Computed values

Crystal; Space group; System; Method; Work function φ [eV]
Fe3CoGa intermetallic; R-3m, #166; (10-10)-oriented surface; r2SCAN; 4.16